Simulation summary

Calculations on zinc-blende tin carbide (space group #216) with PET-OMat-S (machine-learned potential) yield a volume of 16.4 Å^3/atom.